First-principles data

Within PBE, Na₆S₅O in No. 157 is found to have a mean electronic relative permittivity of 3.639 and a long-wavelength refractive index (mean over directions) of 1.908.

Within HSE06@PBE, NbAlCa₂O₆ in No. 123 is found to have a calculated smallest direct gap of 3.683 eV.

Within PBEsol, ordered Mg₀.₅Zn₀.₅O in No. 156 (10 GPa) is found to have a change in volume of -6.482 %.

AlGa₂In₂As₅ in No. 8 (+1% uniaxial deformation along [001]) was studied in GFN1-xTB (tight binding) (remark: doubtful: the reference from which the result counts may be unsound), where its energy relative to the unstrained cell equals -5.251 meV/atom.

Within HSE06@PBE, Al₂BiLaO₆ in No. 164 is found to have a calculated smallest direct gap of 3.790 eV.

Within rev-vdW-DF2, Re₄S₂SeTe₅ in No. 6 is found to have a volume of 22.5 Å³/atom.

Pb2ZrNbO6 in I4mm was studied in SCAN (remark: doubtful: it includes the strain energy of another functional's geometry), where its energy of formation equals -2.42 eV/atom.

HfNiSi in F-43m (+2.25% uniaxial strain along [001]) was studied in PBEsol, where its energy relative to the unstrained cell equals 5.510 meV/atom and its uniaxial stress, positive in tension equals 5.004 GPa.

AlInS₃ in No. 8 was studied in PBE+D3(BJ), where its density equals 3.834 g/cm³, its mean distance to the nearest neighbour equals 2.396 Å, its lattice constant a equals 6.305 Å, its lattice constant b equals 3.666 Å, its lattice constant c equals 8.919 Å and its β of the conventional cell equals 90.31 °.

Li2BaMgP2O8 in P-3m1 was studied in SevenNet-0+D3(BJ) (machine-learned potential) (remark: without LO-TO splitting), where its top optical phonon equals 1070 cm-1.

WVTaN₃ in No. 38 (6 GPa) was studied in vdW-DF-cx, where its density of states within about 0.2 eV of the Fermi level equals 0.401 states/eV per atom.

Sb₃V₃N₈ in No. 6 was studied in PET-OMAD-S (machine-learned potential), where its lowest optical phonon at the zone centre (negative if imaginary) equals 59.03 cm⁻¹.

Within PBE, BiCe₂O₂ in No. 139 is found to have a net moment of 0.21 μB/atom.

As measured, YP (Fm-3m) has a density of 4.32 g/cm³ (X-ray) and a = 5.661 Å (NaCl type). Within PBE, NaCl-type YP is found to have a density of 4.372 g/cm³, a mean distance to the nearest neighbour of 2.834 Å, a lattice constant a of 5.669 Å and a mean distance from the P site to its 6 nearest neighbours of 2.834 Å.

Si₅C₃Ge₂ in No. 44 (+3% uniaxial deformation along [001]) was studied in PBE, where its volume equals 13.9 Å³/atom.

Within PBE+U, rutile NiF₂ in No. 136 is found to have a net moment of 0.00 μB/atom.

Within PBEsol, Al₃PAsSb in No. 156 (-1.5% biaxial strain parallel to (0001)) is found to have a calculated band gap of 0.21 eV.

Within RPBE, NiSi in No. 59 is found to have a density of states within about 0.2 eV of the Fermi level of 0.299 states/eV per atom and a mean Fermi velocity of 5.601 10⁵ m/s.

Within optB88-vdW, Al3B5N8 in Cm (+2% uniaxial strain along [100]) is found to have a calculated band gap of 3.52 eV.

Cd₆S₃Se₂Te in No. 156 (+0.75% biaxial strain parallel to (0001)) was studied in PBE, where its strain normal to the (0001) plane equals -0.656 %.

A nanosheet of ReWS₄ was studied in PBEsol, where its work function equals 4.38 eV.

ZrNb₄N₅ in No. 166 was studied in PBEsol, where its density of states within about 0.2 eV of the Fermi level equals 0.429 states/eV per atom.

Ni₃Pd₃FeMn in No. 47 was studied in LDA, where its density of states within about 0.2 eV of the Fermi level equals 0.756 states/eV per atom, its spin polarisation near the Fermi level equals -35.74 % and its largest spin moment on one atom equals 3.592 μB.

FeCoBaAs₂ in No. 119 (+2% biaxial strain parallel to (001)) was studied in MACE-MPA-0 (machine-learned potential), where its energy relative to the unstrained cell equals 3.563 meV/atom and its mean in-plane stress, positive in tension equals 1.446 GPa.